First-principles data

NbV2Si6 (niobium vanadium silicide) (#21) was studied in PBE, where its ΔEf equals -0.49 eV/atom.